| Formula | Symmetry | System | Functional | Remark | Result | measured |
|---|---|---|---|---|---|---|
| GeSi3 | P-4m2 | Co dopant on a Si site (next to 4 Si), 1/24 substitution | PBEsol | doubtful: the moment doesn't fit the electron count, so bands are partly filled on this k-mesh | total magnetic moment per cell 0.704 μ_B; maximum atom-resolved spin moment 0.293 μ_B | - |
| HfVO4 | Cmmm | (010) face, film 10.0 angstroms in thickness | PBE | - | maximum atom-resolved spin moment 1.309 μ_B | - |
| MnCoPtNi | Pmm2 | (110) face, film 8.5 angstroms in thickness | PBE | - | workfunction 4.8 eV | - |
| Ti2TaNbRu4 | R-3m | - | LDA | - | DOS within ~0.4 eV of E_F 1.170 states/eV per atom | - |
| Mo2N | R-3m | (10-11) surface, 4.9 Å film | LDA | - | specific surface energy 2.6 J m-2 | - |
| PtAgCu3 | R3m | - | PBE | - | V/N 14 Å^3/atom | - |
| aluminium arsenide | - | (10-10) film, around 14 angstroms thick, outermost arsenic swapped out for phosphorus | PBE+D3(BJ) | - | ionization energy 5.5 eV | - |
| Al2SeS | P3m1 | sheet, thickness of 2 layers | LDA | - | conduction band minimum below the vacuum level 4.3 eV | - |
| In2GaSbAs2 | P3m1 | (11-20) face, film 6.5 angstroms in thickness | PBEsol | - | specific surface energy 0.5 J m-2 | - |
| quartz-type germanium oxide | - | (0001) face, film 7.6 angstroms in thickness | PBEsol | - | ionization energy 8.2 eV | - |
| indium monoantimonide-I | - | (110) face, film 13.7 angstroms in thickness | r²SCAN | - | ionization energy 4.7 eV | ionisation energy 4.77 eV (single crystal, (110) face, photoelectric threshold) |
| Pb3S2Se | P-3m1 | - | LAK | doubtful | hole eff. mass (directional harmonic avg.) 0.150 mₑ | - |
| TiSiO4 | C2 | F substituting for O (site 4 of 5), 4.17% F | PBE | - | a 5.675 Å; unit cell dimension b 9.828 Å; c lattice constant 9.067 Å; average nearest-neighbor distance at the 2-coordinate dopant site 1.774 Å; relative change in volume per atom 1.247 % | - |
| WMoTe4 | - | Br dopant on a Te site (next to 2 Mo and 1 W) in a sheet, x_Br = 12.5% | PBEsol | - | distance between the outermost atomic planes 4.009 Å; average nearest-neighbor distance at the 3-coordinate dopant site 2.582 Å; relative variation of the area per atom -1.994 % | - |
| MgSiP2 | Pna21 | (010) surface, 8.1 Å film | PBEsol | - | conduction band minimum below the vacuum level 4.1 eV | - |
| HfSSe | C2/m | sheet, 1 layer | PBE+D3(BJ) | - | ionization energy 5.8 eV | - |